Compound & Case & Method & Largest spin moment on one atom [μB] \\
\hline
α-oxygen (O) & at 3 gigapascals & rVV10 & 0.646 \\